DFT results

Within BLYP, Mo3Rh (Pm-3n) is found to have an average DOS within approximately ±0.4 eV of the Fermi level of 1.215 states/eV per atom.
Within DFT-PBEsol, TaCo2In (Fm-3m) is found to have an average DOS within approximately ±0.4 eV of the Fermi level of 0.564 states/eV per atom, a spin polarization near EF of -9.28 %, an isotropic shear modulus μ (Hill approximation) of 90.62 GPa, a Young's modulus (Voigt–Reuss–Hill average) of 236.8 GPa, a C11 of 287.7 GPa and a C12 of 162.3 GPa.
The point defect Sc_Al^0 in Sc3RuAl2 (P4/mmm) (periodic cell with 24 atoms) was studied in DFT-PBEsol, where its average DOS within approximately ±0.4 eV of the Fermi level equals 0.604 states/eV per atom.
Within DFT (r2SCAN), the ScS (11-20) surface (P63/mmc) (d_slab = 7.2 Å) is found to have an average DOS within approximately ±0.4 eV of the Fermi level of 0.662 states/eV per atom.
The point defect C_B in CaPt3B (P-6m2) (1 in every 6 substituted) was studied in DFT (LDA), where its average DOS within approximately ±0.4 eV of the Fermi level equals 0.257 states/eV per atom.
The point defect Mn_Mo (next to 8 Mo) in NbMo3 (Fm-3m) (16.7% Mn doping) was studied in vdW-DF3-opt2 (remark: doubtful: the average over energy may be far from the value at the Fermi level itself, and can even change the other way), where its average DOS within approximately ±0.4 eV of the Fermi level equals 0.712 states/eV per atom.
Within DFT-PBEsol, MnRuBi3P (Pm) (remark: not the ground state) is found to have an average DOS within approximately ±0.4 eV of the Fermi level of 0.673 states/eV per atom, a spin polarization near EF of -28.12 %, a largest on-site spin moment of 2.367 μB and an enthalpy of mixing ΔH_mix from the P2/m end members MnRuP4 and MnRuBi4 of 110.4 meV per atom.
Within hybrid DFT (HSE06), vanadium at the indium position in CuAl2-type AgIn2 (1 in every 16 substituted) is found to have an average DOS within approximately ±0.4 eV of the Fermi level of 0.363 states/eV per atom, a spin polarization near EF of 5.11 %, a M_tot per cell of 3.302 μB and a largest on-site spin moment of 3.076 μB.
A15 Nb3Sn was studied in DFT (LDA), where its average DOS within approximately ±0.4 eV of the Fermi level equals 1.186 states/eV per atom.
Within r2SCAN+SOC, Zr6PtPd (Pm-3) is found to have an average DOS within approximately ±0.4 eV of the Fermi level of 1.054 states/eV per atom.
Within HLE17, MgPtPd2 (P4/mmm) is found to have an average DOS within approximately ±0.4 eV of the Fermi level of 0.680 states/eV per atom.
The point defect Zn_Pt^0 in PtZn7 (Fm-3m) (periodic cell with 32 atoms) was studied in DFT-PBEsol, where its average DOS within approximately ±0.4 eV of the Fermi level equals 0.301 states/eV per atom.
NbPtPd4 (Cmmm) was studied in LDA (VWN), where its average DOS within approximately ±0.4 eV of the Fermi level equals 0.715 states/eV per atom.
Within hybrid DFT (HSE06), the point defect V_N^0 (site 1 of 2) in In8N3As5 (I-4m2) (periodic cell with 32 atoms) is found to have an average DOS within approximately ±0.4 eV of the Fermi level of 0.136 states/eV per atom.
Within DFT-PBEsol, the point defect Ru_Co in CoPtNi2Al2 (P4mm) (1 in every 4 substituted) is found to have an average DOS within approximately ±0.4 eV of the Fermi level of 0.839 states/eV per atom, a spin polarization near EF of -20.74 %, a M_tot per cell of 4.455 μB and a largest on-site spin moment of 1.183 μB.
Within r2SCAN+D3(BJ), a neutral Hf vacancy (site 1 of 4) in Hf4ZrS9Te (P3m1) (45-atom cell) is found to have an average DOS within approximately ±0.4 eV of the Fermi level of 0.054 states/eV per atom.